Simulation summary

Compound	Space group	Case	Functional	Remark	Result
ZnRb2I4	P21/m	electron transport	r2SCAN + SOC	-	Seebeck coefficient at 300 K (doping 1e+18 per cm³) -413 μV/K; Seebeck coefficient at 300 K (doping 1e+19 per cm³) -227 μV/K; Seebeck coefficient at 300 K (doping 1e+20 per cm³) -106 μV/K; Seebeck coefficient at 300 K (doping 1e+21 per cm³) -16 μV/K
A-site-ordered perovskite Fe4Cu3DyO12	-	-	r2SCAN+U	-	nearest neighbours (Cu–O) 1.86 Å; nearest neighbours (Fe–O) 1.99 Å; nearest neighbours (Dy–O) 2.57 Å
C16H8Cl2Cu2N4O2	P-1	-	HSE06 + SOC	The electrons are so heavy that they may hop rather than move in bands, which the calculation assumes	undoped carriers of each sign (600 K) 3.8e+17 per cm³; undoped carriers of each sign (900 K) 7.8e+18 per cm³
Li4Ta3NbO12	R3	O 1s core level, reference: IrO2, in space group 136	r2SCAN	-	binding energy from the valence band top 527.64 eV; binding energy shift -2.36 eV; initial state part of the shift -3.86 eV; screening part of the shift 1.50 eV